First-principles data

copper indium diselenide (Pna21); r2SCAN+rVV10; mean surface energy of the equilibrium morphology: 0.57 J/m^2; surface area fraction of the dominant form on the equilibrium crystal shape: 28 %; flatness of the equilibrium crystal habit: 1.15; elongation ratio of the Wulff shape: 1.19; sphericity of the Wulff shape: 0.93; E_form (5 nm NP): -0.419 eV atom⁻¹
Na2GeO3 (Cmc21); r2SCAN meta-GGA; mean surface energy of the equilibrium morphology: 0.71 J/m^2; surface area fraction of the dominant form on the equilibrium crystal shape: 43 %; flatness of the equilibrium crystal habit: 1.68